DFT results

| crystal | symmetry | case | method | remark | result |
|---|---|---|---|---|---|
| zinc blende aluminum phosphide | - | - | optB88-vdW//rev-vdW-DF2 | not checked against measurements; has imaginary modes | formation energy (from solid Al and black phosphorus) -0.77 eV atom⁻¹ |
| gold | - | migration of the hydrogen interstitial, path: the lowest for long-range travel | RPBE | - | migration barrier E_m 0.14 eV |
| Si(CH₃)₃-OSi(OH)₃ (a model compound for silanized oxides or low-k films) undergoing Si–O cleavage by OH⁻ in aqueous medium | - | 3 extra explicit H2O, [etchant] = 1 M, associative pathway | ωB97M-V/SMD//B3LYP-D4 | this method missed its lab check | electronic energy of the pre-reaction complex with respect to the separated reactants -89.5 kJ mol⁻¹; electronic energy of TS1 (Si–O bond formation) relative to the isolated reactants -3.6 kJ mol⁻¹; electronic energy of the adduct intermediate relative to the separated reactants -16.9 kJ mol⁻¹; electronic energy of the second transition state (Si–O bond breaking) with respect to the isolated reactants -14.6 kJ mol⁻¹; electronic energy change from the isolated reactants to the product complex -74.5 kJ mol⁻¹ |
| bare α-Al2O3(0001) | - | surface O atom (bonded to 5 Al; 2.2 Å below the adsorbate-free surface's top heavy atom) beside the adsorbed product of the step Hf(NEtMe)4 → Hf(NEtMe)3* + NEtMe*, coverage 0.73 per nm² | PBEsol ΔSCF on r²SCAN+rVV10 geometries | its lab check passed, but had no case like this; the product may have lower forms | BE(O 1s) relative to E_vac of the surface prior to adsorption (single-line experimental calibration) 535.62 eV; binding energy offset of the oxygen 1s photoemission peak from the substrate's own peak 0.15 eV |
| gas-phase dissociative electron attachment e⁻ + InMe(NMe3) → InMe⁻ + NMe3 | - | - | PBE0-D3(BJ)//ωB97X-D3(BJ) | not checked against measurements | thermochemical threshold at 0 K 0.25 eV |
| hexagonal Ta₂AlC | #194 | cobalt diffusing by the vacancy mechanism, occupying the Al lattice site, associated with a missing Al atom | r²SCAN | not checked against measurements | solute–vacancy binding energy (positive = attractive) -0.14 eV |
| aqueous [Sn(OH)(H2O)3]⁺ | - | seesaw, singlet | B3LYP-D4/C-PCM with 12 explicit outer waters | - | mean bond length ⟨Sn–OH⟩ 2.110 angstrom; average Sn–O distance to the coordinated water molecules 2.434 angstrom; mean H-bond count with outer waters (solute as donor) 6; ⟨n_HB⟩ accepted from outer-shell waters 3 |
| clean (111) facet of Pt | - | tricarbonyl(trimethylenemethane)ruthenium adsorbed on a full inhibitor layer of butanethiol (bound by BuSH → C4H9S* + ½ H2; 5.4 per nm²), A = 1.67 nm² per cell | transition-state theory on optB88-vdW//r²SCAN+rVV10 | not checked against measurements; with estimated vibrations | log10 k_des (k_des in s⁻¹) for desorption of the intact molecule at 150 °C 12.4 |
| reaction Me-amd* → CH3CNCH3* + CH3N* on Al-terminated θ-CuAl2(001) | - | Me-amd: N,N'-dimethylacetamidinate | rev-vdW-DF2 | not checked against measurements | energy of reaction with all species adsorbed separately -0.58 eV |
| Cl–Si(100)(2×1) with one Si–Cl bond per dimer atom | - | surface Si atom (bonded to Cl and 2 Si, and to F of the adsorbate; 2.0 Å below the adsorbate-free surface's top heavy atom; one of 2 alike) beside reacted XeF2 (split into Xe (with no bond to the surface) and 2 × F (on Si)), at a coverage of 0.85/nm² | HSE06 ΔSCF on r²SCAN+rVV10 geometries | its lab check passed, but had no case like this; other products may be lower | BE(Si 2p3/2) relative to E_vac of the surface prior to adsorption (single-line experimental calibration) 107.09 eV; binding energy offset of the silicon 2p3/2 photoemission peak from the substrate's own peak 2.02 eV |
| an O vacancy in amorphous In-Ga-Zn oxide (In:Ga:Zn = 2:3:1) | - | 174-atom sample no. 1, Fermi level at the conduction band minimum, against ½O2 | DD-PBE0 | a learned potential made the glass; not checked against measurements | formation energy E^f[X^q] of the lowest-energy site, q = +2 2.99 eV; formation energy E^f[X^q] of the lowest-energy site, q = 0 2.59 eV |
| rhombohedral indium gallium zinc oxide | #160 | antimony at the zinc position (SbZn), best-case growth conditions for incorporation, μ_Sb = 0 eV and μ_Zn = -0.92 eV with the elemental standard states as zero | r²SCAN with HSE06 band edges | not checked against measurements | formation energy at the VBM for charge state +2 -3.44 eV; formation energy at the VBM for charge state +1 -1.23 eV |
| amorphous In-Ga-Zn-O (In:Ga:Zn = 5:1:3) | - | O atom (bonded to 2 In and 2 Zn; 3.24 Å from the defect) at an O vacancy holding one H (charge +1; as H on metal; the missing O was bonded to 3 In and 1 Ga; nearest metals Ga at 1.8 Å, In at 2.2 Å, In at 2.3 Å, In at 2.3 Å and In at 3.4 Å) | LAK on r²SCAN geometries | such values missed their lab check; a learned potential made the glass | ¹⁷O quadrupole coupling constant (C_Q) -2.82 MHz |
| 180° domain wall parallel to (31-40) in CuBr (wurtzite, P6_3mc) | - | IDB* structure, kink-kink separation 3.5 cells, kink-mediated wall motion using the existing kinks, ε_biax = +3% (⊥ polar axis) | r²SCAN+rVV10 | this method missed its lab check | excess thickness due to the domain wall -4 pm |
| nitrogen incorporated in place of oxygen in an amorphous In-Ga-O network (In-to-Ga ratio of 2 to 1) | - | - | DD-PBE0 | a learned potential made the glass; not checked against measurements, and a related check on crystals missed; a single hole may be bound too weakly | standard deviation over sites of the effective correlation energy U 0.63 eV |
| aqueous cleavage of the Si-O bond of Si(OH)2(O⁻)-OSiH3 (a cluster model of SiO2 in an alkali) by F⁻ | - | 3 extra explicit H2O, [etchant] = 1 M, associative pathway | r²SCAN-D4/SMD//B3LYP-D4 | this method missed its lab check; the change with temperature is unreliable; continuum solvation is poor at so high a charge | log10 of the per-bond transition state theory rate in s⁻¹ at 80 °C in 1 M etchant 3.8 |